Task: estimate the DFT (r2SCAN) result for Hf5Si3 in P-31m, no. 162.
Answer: DOS within ~0.4 eV of EF 0.445 states/eV per atom

Q: What does DFT (r2SCAN) give for In2Al2Cu2Ag in Amm2, no. 38?
A: The DOS within ~0.4 eV of EF is 0.345 states/eV per atom.

Q: What does HSE12s give for P-site As (next to 4 Sc, 4 Ti and 1 Zr) in Ti2ZrScP2 in I4mm, no. 107 (1 out of 10)?
A: The DOS within ~0.4 eV of EF is 0.551 states/eV per atom.

Task: estimate the HSE12s result for Bi-site Pb in BiPtSe in P2_13, no. 198 (1 out of 8).
Answer: DOS within ~0.4 eV of EF 0.360 states/eV per atom

Q: What does hybrid DFT (HSE06) give for neutral Cu on the Sc site (12-fold site) in Cu2Sc2Si3 in P2_1/m, no. 11 (28-atom simulation cell)?
A: The DOS within ~0.4 eV of EF is 0.176 states/eV per atom.

Task: estimate the hybrid DFT (HSE06) result for Mo-site Ti in Ga2Mo2C in P6_3/mmc, no. 194 (1 out of 16).
Answer: DOS within ~0.4 eV of EF 0.333 states/eV per atom

Q: What does DFT (r2SCAN) give for In2V4CN in P-3m1, no. 164?
A: The DOS within ~0.4 eV of EF is 0.750 states/eV per atom.

Task: estimate the HISS result for Rh-site Ir in Heusler Ga2RhLi (1 out of 8).
Answer: DOS within ~0.4 eV of EF 0.287 states/eV per atom

Q: What does DFT (r2SCAN) give for Sn-site Bi in SnZn2Rh4Si in P4/mmm, no. 123 (1 out of 4)?
A: The DOS within ~0.4 eV of EF is 0.315 states/eV per atom.

Q: What does AM05 give for In-site Pb (site 2 of 2) in In4Pd5Pt4 in P-1, no. 2 (1 out of 8)?
A: The DOS within ~0.4 eV of EF is 0.465 states/eV per atom.

Q: What does hybrid DFT (HSE06) give for As-site Si in Ba2As in Pnma, no. 62 (1 out of 8)?
A: The DOS within ~0.4 eV of EF is 0.608 states/eV per atom.

Q: What does PBEsol+D3(BJ) give for Au-site Ag in AuSrP in P-6m2, no. 187 (25% Ag doping)?
A: The DOS within ~0.4 eV of EF is 0.239 states/eV per atom.

Task: estimate the BEEF-vdW result for HfRh2Ga in P4/mmm.
Answer: DOS within ~0.4 eV of EF 0.506 states/eV per atom

Task: estimate the DFT-PBEsol result for VZnO3 in Pnma, no. 62.
Answer: DOS within ~0.4 eV of EF 0.433 states/eV per atom, spin polarisation near the Fermi level 82.95 % and largest atomic spin magnetic moment 0.852 Bohr magnetons

Q: What does WC give for Ni-site Ru in awaruite (FeNi3) (1 out of 24)?
A: The DOS within ~0.4 eV of EF is 0.936 states/eV per atom, the spin polarisation near the Fermi level is -46.00 %, the cell spin magnetic moment is 36.9 Bohr magnetons and the largest atomic spin magnetic moment is 2.828 Bohr magnetons.

Q: What does DFT (r2SCAN) give for C-site B (site 4 of 4) in Ta5Hf2C7 in R-3m, no. 166 (4.76% B doping)?
A: The DOS within ~0.4 eV of EF is 0.263 states/eV per atom.